First-principles data

Q: What does B3LYP-D4/C-PCM with no outer waters give for [Zn(NH2OH)(OH)(H2O)4]⁺ in aqueous solution (octahedral, singlet, ligand bound by 1 amine N, protonated at O on N; ligand, in any protonation state: hydroxylamine)?
A: The Zn–N_amine bond distance is 2.168 Å, the Zn–OH distance is 2.002 Å, the r_min(Zn–O_water) is 2.176 Å and the maximum Zn–O(water) bond length is 2.203 Å.

Task: estimate the B3LYP-D4/C-PCM with no outer waters result for the [Zn(CH5N)(H2O)5]2+ cation in aqueous media (octahedral, singlet, ligand bound by 1 amine N; ligand, in any protonation state: methylamine).
Answer: Zn–N_amine bond distance 2.086 Å, r_min(Zn–O_water) 2.150 Å and maximum Zn–O(water) bond length 2.178 Å